Simulation summary

VOs (100) [Pm-3m], terminated by Os over V and, on the other side, terminated by V over Os / r²SCAN / average surface energy of the two slab faces: 3.09 J/m^2 / mean surface stress (fxx + fyy)/2 (tension positive): 2.9 N/m
Hf2CuAu (100) [P4mm], terminated by HfCu over HfAu and, on the other side, terminated by HfAu over HfCu / r²SCAN / average surface energy of the two slab faces: 2.13 J/m^2 / mean surface stress (fxx + fyy)/2 (tension positive): 1.8 N/m
Ta4AlGeC2 (10-11) [P-6m2], terminated by Ta over C and, on the other side, terminated by Ge over Ta and C / r²SCAN / average surface energy of the two slab faces: 2.32 J/m^2 / mean surface stress (fxx + fyy)/2 (tension positive): 2.3 N/m
Sn3Te4 [R-3m], (01-12) surface, ending in 2 Te over Sn and, on the other side, ending in Sn over 2 Te / r2SCAN+rVV10 / average surface energy of the two slab faces: 0.44 J/m^2 / mean surface stress (fxx + fyy)/2 (tension positive): 0.4 N/m
HoFe4Al8 [I4/mmm], (110) surface, ending in 2 Al over 2 Al and 2 Fe and, on the other side, ending in HoFe2 over 2 Al / r²SCAN / average surface energy of the two slab faces: 2.06 J/m^2 / mean surface stress (fxx + fyy)/2 (tension positive): 0.7 N/m
YNi4As2 (110) [P4_2/mnm], terminated by 2 Ni over Ni2As and, on the other side, terminated by Y2As2 over 2 Ni / r²SCAN / average surface energy of the two slab faces: 1.52 J/m^2 / mean surface stress (fxx + fyy)/2 (tension positive): 2.0 N/m
Sr2RhIrO6 (001) [C2/m], terminated by O over Rh and, on the other side, terminated by SrO over O and Ir / r²SCAN / average surface energy of the two slab faces: 1.56 J/m^2 / mean surface stress (fxx + fyy)/2 (tension positive): 0.1 N/m
Mo2RhIr (010) [Pmm2], terminated by MoRh over MoIr and, on the other side, terminated by MoIr over MoRh / r²SCAN / average surface energy of the two slab faces: 2.62 J/m^2 / mean surface stress (fxx + fyy)/2 (tension positive): 2.4 N/m
cubic perovskite BaNbO3 (110), terminated by BaNbO over 2 O and, on the other side, terminated by 2 O over BaNbO / r²SCAN / average surface energy of the two slab faces: 1.79 J/m^2 / mean surface stress (fxx + fyy)/2 (tension positive): -0.8 N/m
EuRhGe3 [I4mm], (101) surface, ending in half a plane of Eu over Ge / r²SCAN / average surface energy of the two slab faces: 1.13 J/m^2 / mean surface stress (fxx + fyy)/2 (tension positive): 1.4 N/m
CaPt3Ga2 (10-10) [P6/mmm], terminated by half a layer of Ga over 2 Pt and, on the other side, terminated by half a layer of Ga over CaPt / r²SCAN / average surface energy of the two slab faces: 1.46 J/m^2 / mean surface stress (fxx + fyy)/2 (tension positive): 1.4 N/m
Zr5Al4 (10-11) [P6_3/mcm], terminated by Al over Zr and Al and, on the other side, terminated by Zr over Al / r²SCAN / average surface energy of the two slab faces: 1.88 J/m^2 / mean surface stress (fxx + fyy)/2 (tension positive): 2.2 N/m
LiIrB (010) [Fddd], terminated by 2 Li over B and, on the other side, terminated by B over 2 Ir / r²SCAN / average surface energy of the two slab faces: 2.12 J/m^2 / mean surface stress (fxx + fyy)/2 (tension positive): 1.8 N/m
Cu2HgGeTe2Se2 (110) [C2], terminated by Hg over Te and, on the other side, terminated by Se over Cu / r2SCAN+rVV10 / average surface energy of the two slab faces: 0.57 J/m^2 / mean surface stress (fxx + fyy)/2 (tension positive): 0.7 N/m
Sc5Sn3Si (10-11) [P6_3/mcm], terminated by Sc2Si over Sn and, on the other side, terminated by Sn over Sc / r²SCAN / average surface energy of the two slab faces: 1.26 J/m^2 / mean surface stress (fxx + fyy)/2 (tension positive): 0.8 N/m
YMgCu4 (110) [F-43m], terminated by 2 Cu over YMgCu2 and, on the other side, terminated by YMgCu2 over 2 Cu / r²SCAN / average surface energy of the two slab faces: 1.55 J/m^2 / mean surface stress (fxx + fyy)/2 (tension positive): 0.8 N/m
YV2Al20 (111) [Fd-3m], terminated by 3 Al over VAl3 and, on the other side, terminated by Y over 3 Al / r²SCAN / average surface energy of the two slab faces: 1.10 J/m^2 / mean surface stress (fxx + fyy)/2 (tension positive): 2.5 N/m
WRu6Al5 (021) [Cmmm], terminated by half a layer of Ru over Al, Ru, Al, Ru, Al, Ru and W and, on the other side, terminated by half a layer of Ru over Al, Ru, Al, Ru and W / r²SCAN / average surface energy of the two slab faces: 2.97 J/m^2 / mean surface stress (fxx + fyy)/2 (tension positive): 2.5 N/m
LaNi2Al3 (110) [Cmcm], terminated by Al over Al and, on the other side, terminated by La over 2 Ni / r²SCAN / average surface energy of the two slab faces: 1.55 J/m^2 / mean surface stress (fxx + fyy)/2 (tension positive): 0.9 N/m
TbCu4Au [F-43m], (100) surface, ending in half a plane of Cu over Au and, on the other side, ending in half a plane of Cu over Tb / r²SCAN / average surface energy of the two slab faces: 1.57 J/m^2 / mean surface stress (fxx + fyy)/2 (tension positive): 1.2 N/m
cubic perovskite strontium molybdenum trioxide (310), terminated by 2 O over SrMoO and, on the other side, terminated by SrMoO over 2 O / r²SCAN / average surface energy of the two slab faces: 1.49 J/m^2 / mean surface stress (fxx + fyy)/2 (tension positive): 0.8 N/m
YNb2Al4 (110) [I4/mmm], terminated by Al over 2 Nb and, on the other side, terminated by YAl2 over Al / r²SCAN / average surface energy of the two slab faces: 1.82 J/m^2 / mean surface stress (fxx + fyy)/2 (tension positive): 2.3 N/m
Ca2Fe2Ge2C (100) [C2/m], terminated by half a layer of Ca over C and, on the other side, terminated by half a layer of Ca over Ge / r²SCAN / average surface energy of the two slab faces: 1.47 J/m^2 / mean surface stress (fxx + fyy)/2 (tension positive): 0.5 N/m
Sc2Rh5AlB2 [P4/mbm], (210) surface, ending in Sc over Sc and Rh3Al and, on the other side, ending in Rh2B2 over Rh / r²SCAN / average surface energy of the two slab faces: 2.42 J/m^2 / mean surface stress (fxx + fyy)/2 (tension positive): 1.5 N/m
LaNiCuSi2 (001) [P4/nmm], terminated by half a layer of La over Ni and, on the other side, terminated by half a layer of La over Si / r²SCAN / average surface energy of the two slab faces: 1.75 J/m^2 / mean surface stress (fxx + fyy)/2 (tension positive): 0.8 N/m
SrCaSeS [R3m], (10-14) surface, ending in SrCaSeS over SrCaSeS / r2SCAN+rVV10 / average surface energy of the two slab faces: 0.56 J/m^2 / mean surface stress (fxx + fyy)/2 (tension positive): 0.9 N/m
Y6Bi2SbTe3 (001) [C2/m], terminated by Bi over Y and, on the other side, terminated by Y over Te / r2SCAN+rVV10 / average surface energy of the two slab faces: 1.21 J/m^2 / mean surface stress (fxx + fyy)/2 (tension positive): 0.9 N/m
pyrite-type magnesium ditelluride (110), terminated by MgTe2 (out of Mg2Te2) over Te and, on the other side, terminated by Te over Mg (out of Mg2Te2) and Te / r2SCAN+rVV10 / average surface energy of the two slab faces: 0.58 J/m^2 / ESS − EV (filled surface states): 0.14 eV / mean surface stress (fxx + fyy)/2 (tension positive): 0.5 N/m
Pa3Sb4 (110) [I-43d], terminated by half a layer of Pa over Sb / r2SCAN+rVV10 / average surface energy of the two slab faces: 1.27 J/m^2 / mean surface stress (fxx + fyy)/2 (tension positive): 0.5 N/m
Ti4MoC4 [I4/m], (110) surface, ending in TiC over C and, on the other side, ending in Mo over TiC / r²SCAN / average surface energy of the two slab faces: 2.92 J/m^2 / mean surface stress (fxx + fyy)/2 (tension positive): 0.9 N/m
Sc5SbSe5 (20-1) [C2/m], terminated by Sc3SbSe2 over Sc2Se3 and, on the other side, terminated by Sc2Se3 over Sc3SbSe2 / r²SCAN / average surface energy of the two slab faces: 0.51 J/m^2 / mean surface stress (fxx + fyy)/2 (tension positive): 1.4 N/m
Sc8C4N [R-3m], (0001) surface, ending in 3 Sc over Sc and, on the other side, ending in N over 3 Sc / r²SCAN / average surface energy of the two slab faces: 1.42 J/m^2 / mean surface stress (fxx + fyy)/2 (tension positive): -1.1 N/m